First-principles data

antimony oxybromide in C2/m, monoclinic by r2SCAN+rVV10 => conduction-band effective mass 0.46 m_0
VO5I in Cc, monoclinic by r2SCAN+rVV10 => conduction-band effective mass 1.70 m_0
Na2PbRh2O6 (sodium lead rhodium oxide) in C2/m, monoclinic by r²SCAN => conduction-band effective mass 0.75 m_0
TlZnInBr4 (thallium zinc indium bromide) in P21/m, monoclinic by r2SCAN+rVV10 => conduction-band effective mass 0.54 m_0
LiRh(SO4)2 in C2/m by r²SCAN => conduction-band effective mass 1.90 m_0
Pb2NiWO6 in Fm-3m by r2SCAN+U => conduction-band effective mass 2.40 m_0
Cs3SmEr2Se6 in C2/m by r2SCAN+rVV10 => conduction-band effective mass 0.46 m_0
Sr6N2Po3 in I4/mmm by r2SCAN+rVV10 => conduction-band effective mass 0.28 m_0
brownmillerite-type Cr2Ca2O5 by r2SCAN+U => conduction-band effective mass 2.70 m_0
Li2PbThBr8 (lithium lead thorium bromide) in P-1, triclinic by r2SCAN+rVV10 => conduction-band effective mass 2.40 m_0
Cs2PbPdCl6 (cesium lead palladium chloride) in Fm-3m, cubic by r2SCAN+rVV10 => conduction-band effective mass 2.30 m_0
Tl4Sm3DyS8 in R-3m by r2SCAN+rVV10 => conduction-band effective mass 1.10 m_0
GdFe(CN)6·4H2O in Cmcm, orthorhombic by r2SCAN+rVV10 => conduction-band effective mass 3.10 m_0
ordered BaSe0.5S0.5 in Pmmn, orthorhombic by r2SCAN+rVV10 => conduction-band effective mass 0.43 m_0
lithium dihydrogen arsenate in Pna21, orthorhombic by r²SCAN => conduction-band effective mass 0.60 m_0
Li7NpSe6 in R3 by r²SCAN => conduction-band effective mass 5.20 m_0
Na4SnO3 in Cc by r²SCAN => conduction-band effective mass 1.40 m_0
BaCuBe2F8 (barium copper beryllium fluoride) in C2/m, monoclinic by r²SCAN => conduction-band effective mass 38.00 m_0
C10H9NO4 in P-1, triclinic by r2SCAN+rVV10 => conduction-band effective mass 11.00 m_0
PaS2Cl in Cmcm by r2SCAN+rVV10 => conduction-band effective mass 6.80 m_0
Ca2BN2Cl in Pnma by r²SCAN => conduction-band effective mass 0.46 m_0
Rb2USnS4 in P2/m by r2SCAN+rVV10 => conduction-band effective mass 7.30 m_0
C8H36N4O16P4 in P-1 by r2SCAN+rVV10 => conduction-band effective mass 0.86 m_0
C7H16N2O4S in P-1, triclinic by r2SCAN+rVV10 => conduction-band effective mass 1.70 m_0